{"formula": "Sn substituted for one Si atom 2.7 Å below the Si-terminated hexagonal MoSi2(10-11) surface", "xc": "r²SCAN+rVV10 on rescaled rev-vdW-DF2 geometries", "remark": "the same calculation in rev-vdW-DF2 missed its lab check on pure metals", "E_sub (Sn replacing Si, solid α-Sn and solid Si references) [eV]": 1.94, "segregation energy E_seg with respect to the same type of site at a depth of 4.5 Å (negative if this site is favoured) [eV]": -0.17}
{"formula": "substitutional Nb on the Ti site 4.5 Å below the Si-terminated C49-TiSi2(021) surface", "case": "cell axes ordered a < c < b", "xc": "r²SCAN+rVV10 on rescaled rev-vdW-DF2 geometries", "remark": "the same calculation in rev-vdW-DF2 missed its lab check on pure metals; the real surface would probably be partly covered by its own adatoms", "Nb-for-Ti substitution energy vs. solid niobium and titanium [eV]": 0.26}